{"compound": "Zr2SOH2Br2", "space_group": "Pm", "method": "r2SCAN+rVV10", "electron effective mass [m0]": 1.78}